With r2SCAN+rVV10, we obtain for SrGeSe2 (Pmn21, no. 31) a volume per atom of 27.3 A^3/atom.